First-principles data

Compound; System; Functional; Remark; ΔEB(O 1s) with respect to the pristine-film O average [eV]
amorphous InGaZnO₄ quenched at 270 K/ps; O atom (neighbours Ga at 1.95 Å (which has 5 O), Zn at 2.02 Å (5 O), Zn at 2.04 Å (4 O), In at 2.25 Å (5 O)), defect-free quenched configuration #5; HSE06 ΔSCF on r²SCAN geometries; "not checked against measurements; a learned potential made the glass"; -0.20